Simulation summary

Q: What does HSEsol give for a 2D sheet of TiS3 (titanium trisulfide) [No. 11] (2 layers thick)?
A: The computed minimum direct energy gap is 1.081 eV.
When bulk TiS3 (P21/m) is measured, the band gap is 1.3 eV.

Task: estimate the GGA-PBEsol result for the (11-20) face of AgAuCuSn [No. 156] (8.4 Å slab).
Answer: specific surface energy 0.87 J m⁻²

Task: estimate the rigid-ion Morse (force field) result for Si3GeO8 [No. 115] (remark: doubtful: the cell and its end members may not have kept one structure).
Answer: E_mix (ref. SiO2 and GeO2, both Fd-3m) 8.045 meV/atom

Task: estimate the PET-OMAD-S (machine-learned potential) result for the (001) face of monoclinic zirconia [No. 14] (8.0 Å slab) (remark: doubtful: the cells may differ in a second way, such as a distortion that only some of them made, so their differences needn't come from the stated change).
Answer: specific surface energy 1.44 J m⁻²
When ZrO2 (monoclinic, P21/c) is measured, the mean surface energy is 3.4 J/m² (surface enthalpy, anhydrous surface, averaged over facets, calorimetry on nanoparticles).